DFT results

amorphous silicon aluminum oxynitride (Al/(Si+Al) = 0.29, N/(N+O) = 0.28) by r2SCAN+rVV10 (remark: a learned potential made the glass) => mass density 2.712 g/cc, Young's modulus of elasticity 128 GPa, cation coordination number (mean) 4.04, mean bond distance 1.707 Å, formation energy -2.41 eV/atom
a-Si0.66Mg0.19Al0.15O1.735 by r2SCAN+rVV10 (remark: a learned potential made the glass) => mass density 2.473 g/cc, Young's modulus of elasticity 81.8 GPa, cation coordination number (mean) 4.15, mean bond distance 1.735 Å, formation energy -3.00 eV/atom
Fe0.64Co0.16P0.2 metallic glass by r²SCAN (remark: a learned potential made the glass) => mass density 7.301 g/cc, average coordination number Z 12.3, mean bond distance 2.549 Å, formation energy -0.121 eV/atom
amorphous aluminum silicon zirconium boron oxynitride (Si/(Al+Si+Zr+B) = 0.24, Zr/(Al+Si+Zr+B) = 0.22, B/(Al+Si+Zr+B) = 0.21, N/(N+O) = 0.45) by r2SCAN+rVV10 (remark: a learned potential made the glass) => mass density 3.492 g/cc, Young's modulus of elasticity 139 GPa, cation coordination number (mean) 4.32, mean bond distance 1.850 Å, formation energy -2.20 eV/atom
a-Ge0.3Te0.34S0.36 by r2SCAN+rVV10 (remark: a learned potential made the glass) => mass density 4.113 g/cc, Young's modulus of elasticity 19.5 GPa, average coordination number Z 2.64, mean bond distance 2.430 Å, formation energy -0.125 eV/atom
amorphous aluminum zirconium hafnium yttrium oxynitride (Zr/(Al+Zr+Hf+Y) = 0.26, Hf/(Al+Zr+Hf+Y) = 0.1, Y/(Al+Zr+Hf+Y) = 0.05, N/(N+O) = 0.26) by r2SCAN+rVV10 (remark: a learned potential made the glass) => mass density 4.767 g/cc, Young's modulus of elasticity 157 GPa, cation coordination number (mean) 5.09, mean bond distance 1.997 Å, formation energy -2.87 eV/atom
amorphous Sb25Se45Te30 by a learned potential => mass density 5.385 g/cc, atomic number density 31.11 atoms/nm³
a-Ti0.29Bi0.21La0.19Te0.31O1.8 by r2SCAN+rVV10 (remark: a learned potential made the glass) => mass density 5.914 g/cc, Young's modulus of elasticity 58.9 GPa, cation coordination number (mean) 5.44, mean bond distance 2.184 Å, formation energy -2.33 eV/atom
a-Sn0.61Ga0.3In0.09O1.8 by r2SCAN+rVV10 (remark: a learned potential made the glass) => mass density 6.366 g/cc, Young's modulus of elasticity 138 GPa, cation coordination number (mean) 5.55, mean bond distance 2.033 Å, formation energy -1.82 eV/atom
a-Ti0.59Ba0.41O1.59 by r2SCAN+rVV10 (remark: a learned potential made the glass) => mass density 4.595 g/cc, Young's modulus of elasticity 63.8 GPa, cation coordination number (mean) 6.25, mean bond distance 2.361 Å, formation energy -3.37 eV/atom
a-La0.65Al0.35O1.5 by r2SCAN+rVV10 (remark: a learned potential made the glass) => mass density 5.393 g/cc, Young's modulus of elasticity 87.4 GPa, cation coordination number (mean) 5.86, mean bond distance 2.311 Å, formation energy -3.56 eV/atom
a-Ti0.76Hf0.24O2 by r2SCAN+rVV10 (remark: a learned potential made the glass) => mass density 5.379 g/cc, Young's modulus of elasticity 120 GPa, cation coordination number (mean) 5.84, mean bond distance 1.987 Å, formation energy -3.40 eV/atom
amorphous Sb40Te60 by r2SCAN+rVV10 (remark: a learned potential made the glass) => mass density 5.857 g/cc, Young's modulus of elasticity 19.2 GPa, mean bond distance 2.905 Å, formation energy 0.00550 eV/atom
a-Al0.78Hf0.14La0.08O1.57 by r2SCAN+rVV10 (remark: a learned potential made the glass) => mass density 4.530 g/cc, Young's modulus of elasticity 135 GPa, cation coordination number (mean) 4.90, mean bond distance 1.934 Å, formation energy -3.35 eV/atom
a-Si0.78Mg0.22O1.78 by a learned potential => mass density 2.306 g/cc, atomic number density 69.26 atoms/nm³, mean coordination number (CN) of cations 4.106
a-Bi0.5Te0.5O1.75 by r2SCAN+rVV10 (remark: a learned potential made the glass) => mass density 6.953 g/cc, Young's modulus of elasticity 38.1 GPa, cation coordination number (mean) 4.80, mean bond distance 2.193 Å, formation energy -1.23 eV/atom
a-Si0.65B0.18Al0.17O1.825 by r2SCAN+rVV10 (remark: a learned potential made the glass) => mass density 2.218 g/cc, Young's modulus of elasticity 58.2 GPa, cation coordination number (mean) 3.83, mean bond distance 1.605 Å, formation energy -2.91 eV/atom
a-W0.77Si0.05N0.18 by r²SCAN (remark: a learned potential made the glass) => mass density 16.63 g/cc, formation energy 0.184 eV/atom
amorphous Sn64In36 oxide by r2SCAN+rVV10 (remark: a learned potential made the glass) => mass density 6.604 g/cc, Young's modulus of elasticity 113 GPa, cation coordination number (mean) 5.83, mean bond distance 2.100 Å, formation energy -1.75 eV/atom
a-Si–Se (50 at.% Si and 50 at.% Se) by r2SCAN+rVV10 (remark: a learned potential made the glass) => mass density 3.229 g/cc, Young's modulus of elasticity 32.5 GPa, average coordination number Z 3.01, mean bond distance 2.321 Å, formation energy -0.230 eV/atom
amorphous Hf50Al39Si11 oxynitride with 13% N by r2SCAN+rVV10 (remark: a learned potential made the glass) => mass density 6.746 g/cc, Young's modulus of elasticity 160 GPa, cation coordination number (mean) 5.33, mean bond distance 1.977 Å, formation energy -3.17 eV/atom
a-Ge0.49S0.51 by r2SCAN+rVV10 (remark: a learned potential made the glass) => mass density 3.666 g/cc, Young's modulus of elasticity 38.0 GPa, average coordination number Z 2.95, mean bond distance 2.354 Å, formation energy -0.174 eV/atom
a-Al0.5Hf0.5O1.75 by r2SCAN+rVV10 (remark: a learned potential made the glass) => mass density 6.900 g/cc, Young's modulus of elasticity 167 GPa, cation coordination number (mean) 5.55, mean bond distance 1.978 Å, formation energy -3.50 eV/atom
amorphous Si52Sr39Mg9 oxide by r2SCAN+rVV10 (remark: a learned potential made the glass) => mass density 3.475 g/cc, Young's modulus of elasticity 70.3 GPa, cation coordination number (mean) 5.24, mean bond distance 2.164 Å, formation energy -3.18 eV/atom